formula, symmetry, method, result
orthorhombic CeN4Nb2, Pnma, r²SCAN, energy of formation -1.36 eV per atom
rhombohedral CaGa2Sb2(10-14), R-3m, r²SCAN, work function 3.66 eV